With r²SCAN, we obtain for a Ga atom (bonded to 4 O at 1.82 to 1.90 Å) in amorphous oxide of Ga and Zn in the atomic ratio 2:1 (sample 6, generated by quenching, no defect introduced) (remark: such values missed their lab check; a learned potential made the glass) a ⁷¹Ga quadrupolar coupling constant C_Q of -16.0 MHz and a ηQ of 0.58.
With binary-encounter-Bethe (BEB) theory on G0W0 levels//ωB97X-D3(BJ), we obtain for gaseous WF6(PMe3) (name: hexafluoro(trimethylphosphine)tungsten) (remark: not checked against measurements) a total electron-impact ionization cross section at 100 eV of 23.3 Å², a total electron-impact ionization cross section at 200 eV of 20.1 Å², a total electron-impact ionization cross section at 500 eV of 12.7 Å² and a total electron-impact ionization cross section at 1000 eV of 7.92 Å².
Calculations on Be on Ga's site next to a vacancy of Sb in zinc-blende GaSb in F-43m (charge +2, C3v symmetry, local vibrational mode: the highest of 2, 2-fold degenerate) with r²SCAN yield an ω_harm of 518 cm⁻¹ and an ω_harm (64-site cell, 1 k-point) of 520 cm⁻¹.
With PBE0-D3(BJ) on r2SCAN+rVV10 geometries, we obtain for the reaction Al-O + H2O → Al-OH + H-O of one molecule with one Al-O bond in amorphous LaAlO3 (at one 1.78 Å bond picked as typical, with the attacked Al bonded to 4 O, and the leaving O to 2 Al and 1 La at angles of 114° and 122° to the bond) (remark: not checked against measurements; a learned potential made the glass; other bonds change too; the search is unsure in glasses with a metal) a reactant complex energy with respect to the isolated molecule and the empty glass of -0.41 eV.
With r²SCAN, we obtain for a Ga atom (bonded to 5 O; 3.33 Å from the defect) at an O vacancy holding one H (charge +1; as H on metal; the missing O was bonded to 3 In; nearest metals In at 2.2 Å, In at 2.5 Å, In at 2.6 Å, In at 2.8 Å and Ga at 3.0 Å) in amorphous oxide of In and Ga in the atomic ratio 3:1 (remark: not checked against measurements; a learned potential made the glass; without the cell's charged background, about 0.2 eV higher per unit of positive charge; with the core hole its sign may differ) an initial-state Ga 1s core-level shift (CLS) from the mean Ga binding energy in the defect-free film of 0.00 eV and an initial-state Ga 1s core-level binding energy shift relative to the same atom in the defect-free structure of -0.07 eV.
With ωB97M-V with measured sublimation enthalpies and rev-vdW-DF2's formation energy of the solid, we obtain for the reaction Ti(N(CH3)2)2Cl2(g) + 3 SiH2I2(g) → TiSi2(s) + 2 CH3NCH2(g) + SiCl2(g) + H2(g) + 6 HI(g) (remark: this method missed its lab check) a reaction enthalpy ΔH at T = 298 K of 6.67 eV.
Calculations on a surface Hf atom (bonded to 6 O, and to N of the adsorbate; 1.2 Å below the adsorbate-free surface's top heavy atom) beside intact adsorbed NF3 on hydroxylated monoclinic HfO2(001), with 7.6 bridging OH per nm² (coverage 0.95 per nm²) with PBEsol ΔSCF on r2SCAN+rVV10 geometries (remark: its lab check passed, but had no case like this; at best metastable, as a reacted form is lower; less sure for a transition metal in a compound) yield a ΔBE(Hf 4f7/2) vs. the substrate peak of 0.04 eV.
With ωB97M-V/C-PCM//B3LYP-D4, we obtain for aqueous-phase scission of the germanium–selenium bond in GeH2(OH)-SeGeH3 (a molecular model for GeSe) by HBr (3 additional explicit water molecules, 1 M preassociated etchant, direct pathway without adduct formation) (remark: this method missed its lab check; the change with temperature is unreliable; the vibrations don't confirm a saddle) a log10 of the Eyring rate constant per bond (s⁻¹) at 80 °C and 1 M preassociated etchant of -0.2.
With harmonic transition-state theory on r2SCAN+rVV10//rev-vdW-DF2, we obtain for the reaction AlH2(Me-amd)* → AlH2* + Me-amd* on Al/Cu-terminated θ-CuAl2(101) (Me-amd: N,N'-dimethylacetamidinate) (remark: the same calculation in rev-vdW-DF2 missed its lab check on barriers) a base-10 logarithm of the forward reaction rate constant in s⁻¹ at 200 °C of 10.0, a base-10 logarithm of the forward reaction rate constant in s⁻¹ at 300 °C of 10.6, a base-10 logarithm of the forward reaction rate constant in s⁻¹ at 400 °C of 11.1, a 300 °C reverse rate constant per site at unit coverages, log10(k/s⁻¹) of 13.0 and a log₁₀ of the surface reaction probability per collision from the gas phase at 300 °C of 0.0.
Calculations on an Ca atom inserted into amorphous ZrO2 (q = +2, mean over supercells) with r2SCAN+rVV10 on r2SCAN geometries (remark: not checked against measurements; a learned potential made the glass; a lower path may be missing) yield a barrier to diffuse 10 Å from its lowest-energy site of 4.17 eV.
Calculations on a vacant O site with 2 neighboring Hf exchanged for 2 La near the boundary between an amorphous HfO2 film and the underlying amorphous SiO2 (2.7 Å deep in a-HfO2, measured from interface 1) with TASK (remark: one site in one model; a metastable level in HSE06; the glass itself may hold the carrier; includes a wider rearrangement of the stack; the same calculation in HSE06 missed its lab check) yield a (+1/0) charge transition level above the VBM of amorphous HfO2 of 0.29 eV.
Calculations on HF-induced Ge-Ge bond breaking in Ge(OH)F2-GeH3 (a germanium cluster model) in water (3 additional explicit water molecules, 1 M etchant, associative mechanism) with PBE0-D3(BJ)/SMD//B3LYP-D4 (remark: this method missed its lab check; ωB97M-V's barriers for Ge and SiGe are far above those from measured etch rates) yield an overall free-energy barrier ΔG‡ (25 °C, largest climb from the reactants or any earlier minimum) of 195.6 kJ/mol and a log10 of the reaction rate per bond in 1/s from the Eyring equation at 25 °C with 1 M etchant of -21.5.
With r²SCAN, we obtain for an In atom (bonded to 5 O; 2.89 Å from the defect) at interstitial H (charge +1; as a hydroxyl; nearest metals Zn at 2.5 Å, In at 2.8 Å, In at 2.9 Å, In at 2.9 Å and In at 3.0 Å) in a-In–Ga–Zn–O with cation ratio In:Ga:Zn = 10:1:1 (remark: such values missed their lab check, which had only other elements; a learned potential made the glass) a ¹¹⁵In quadrupole coupling C_Q (eQV_zz/h) of 285 MHz and a ηQ of 0.38.
Calculations on an As vacancy decorated with 2 H atoms in the interfacial region of Al2O3 on cation-terminated In0.5Ga0.5As(001) (interface 1 (cation-terminated upper (001) face of In0.5Ga0.5As under Al2O3), 2.0 Å into In0.5Ga0.5As) with HISS (remark: one site in one model; includes a wider rearrangement of the stack; not checked against measurements) yield a passivation energy gain relative to 2 free H atoms (positive = bound), for charge +1 both with and without the added atoms of 4.44 eV, a passivation energy gain relative to 2 free H atoms (positive = bound), for charge 0 both with and without the added atoms of 4.47 eV, a passivation energy gain relative to 2 free H atoms (positive = bound), for charge -1 both with and without the added atoms of 4.48 eV, a binding energy of 2 H atoms with respect to free atoms, positive for bound, Fermi level at the middle of the In0.5Ga0.5As band gap of 4.44 eV and an energy to remove 2 H atoms to the free-atom limit, Fermi level at the bottom of the In0.5Ga0.5As conduction band of 4.48 eV.
With LAK on r2SCAN geometries, we obtain for an O atom (bonded to 4 In; 2.82 Å from the defect) at an O vacancy holding one H (charge -1; as H on metal; the missing O was bonded to 3 In; nearest metals In at 1.7 Å, In at 1.9 Å, In at 2.2 Å, In at 3.3 Å and In at 3.7 Å) in amorphous oxide of In and Zn in the atomic ratio 2:1 (remark: such values missed their lab check; a learned potential made the glass; it may ionize in a larger cell; metals trap two of the electrons, and in HSE06 such forms are almost never as stable as charge +1) a ¹⁷O quadrupolar coupling constant C_Q of 2.64 MHz.
With binary-encounter-Bethe (BEB) theory on G0W0 levels//ωB97X-D3(BJ), we obtain for gaseous Sb(SiMe3)Cl2 (name: dichloro(trimethylsilyl)antimony) (remark: not checked against measurements) a total electron-impact ionization cross section at 10 eV of 0.320 Å², a total electron-impact ionization cross section at 12 eV of 1.22 Å², a total electron-impact ionization cross section at 15 eV of 4.43 Å², a total electron-impact ionization cross section at 20 eV of 10.7 Å², a total electron-impact ionization cross section at 30 eV of 18.7 Å² and a total electron-impact ionization cross section at 50 eV of 24.4 Å².